DFT results

ordered Ge0.5Si2.5N4 (R-3m, no. 166), P = 6 GPa; GFN1-xTB (tight binding); electron effective mass: 0.38 electron masses
MnH2O2 (P-3m1, no. 164), fixed MgH2O2 cell; revTPSS; magnetic moment: 1.00 μB per atom
Gd3Hg4Ge (I4/mcm, no. 140); PBE+U; formation energy: -0.48 eV per atom
HfSTe (P63mc); DFT (PBE) (remark: doubtful); density of states within about 0.2 eV of the Fermi level: 0.276 states/eV per atom
CoIr (R-3m, no. 166); DFT (PBE) (remark: not the ground state); magnetic moment: 0.73 μB per atom
LaY4P5 (R-3m); DFT (LDA); formation energy: -1.67 eV per atom
Li3CuF6 (Pna21); LAK; largest spin moment on one atom: 1.183 μB
ordered InP0.25Sb0.75 (Cm, no. 8), (010) biaxial strain, ε∥ = +2.4%, ε⊥ = 0; PET-OMAD-S+D3(BJ) (machine-learned potential); energy relative to the unstrained cell: 12.28 meV/atom; mean in-plane stress, positive in tension: 2.520 GPa
ordered MnSe0.75Te0.25 (Pmm2, no. 25); DFT (r2SCAN) (remark: doubtful); electron effective mass: 0.66 electron masses
Ni3B (Pnma, no. 62); DFT (PBEsol); density of states within about 0.4 eV of the Fermi level: 0.883 states/eV per atom
Ga3Te2S (P-3m1, no. 164), P-3m1 site ordering, fraction of unlike pairs = 17%; DFT (LDA) (remark: doubtful: it includes the strain energy of another functional's geometry); energy relative to the P-3m1 order with 33% unlike pairs: -7.228 meV/atom
Cu2CdSnO4 (C2/m), -1% biaxial strain in the (001) plane; MACE-MPA-0+D3(BJ) (machine-learned potential); volume: 14.2 Å³ per atom
Se (R-3); DFT (r2SCAN) (remark: doubtful: it includes the strain energy of another functional's geometry); energy relative to the P3221 structure: 22.77 meV/atom
HfPtSiP (P4/nmm, no. 129); MACE-MPA-0 (machine-learned potential); volume: 16.2 Å³ per atom
ordered WS1.5Se0.5, 2D sheet; PBE0@PBE; calculated smallest direct gap: 3.090 eV
Ni3AsF12 (Im-3m, no. 229); DFT (r2SCAN); magnetic moment: 0.31 μB per atom
wurtzite GaP (P63mc, no. 186), +2.4% shear deformation between [11-20] and [0001]; PET-MAD-S 1.6 (machine-learned potential); energy relative to the unstrained cell: 1.558 meV/atom; shear stress: 1.021 GPa
CoPt2Ni (Cmmm, no. 65), biaxial ε∥ = +0.75%, (100) plane; PET-OMat-S (machine-learned potential) (remark: not the ground state); volume: 13.5 Å³ per atom
GeGa2Te4, 2D sheet; DFT (PBE) (remark: doubtful); work function: 5.06 eV
ordered Sn0.5Ge0.5O2 (Cmmm, no. 65), uniaxially strained by -0.8% along [100]; rigid-ion Morse (force field); volume: 10.6 Å³ per atom
GaB3N2P2 (Cm, no. 8), (001) biaxial strain, ε∥ = +2%, ε⊥ = 0; PBE+D3(BJ); density of states within about 0.4 eV of the Fermi level: 0.097 states/eV per atom; energy relative to the unstrained cell: 9.613 meV/atom; mean in-plane stress, positive in tension: 6.705 GPa
ordered Ge0.75Si0.25 (P3m1, no. 156), (0001) biaxial strain, ε∥ = +2.4%, ε⊥ = 0; DFT (PBEsol); calculated band gap: 0.00 eV
TaVN2 (P4/mmm, no. 123); DFT (PBEsol); density of states within about 0.2 eV of the Fermi level: 0.700 states/eV per atom; mean Fermi velocity: 5.074 10⁵ m/s; spin polarisation near the Fermi level: 21.92 %; largest spin moment on one atom: 0.639 μB
TiNbRu2 (Fm-3m); DFT (PBEsol); volume: 14.8 Å³ per atom